Computed values

compound & symmetry & functional & result \\
\hline
barium rhodium niobium oxide BaRhNbO$_{6}$ & C2 & r2SCAN & ⟨V$_{Bader}$⟩(Ba) 25.1 Å^3; ⟨V$_{Bader}$⟩(Rh) 10.5 Å^3; ⟨V$_{Bader}$⟩(Nb) 9.4 Å^3; ⟨V$_{Bader}$⟩(O) 15.2 Å^3 \\
Li-Cd-Tl compound Li$_{8}$CdTl$_{3}$ & Cm & r2SCAN & ⟨V$_{Bader}$⟩(Li) 4.1 Å^3; ⟨V$_{Bader}$⟩(Cd) 44.9 Å^3; ⟨V$_{Bader}$⟩(Tl) 49.1 Å^3 \\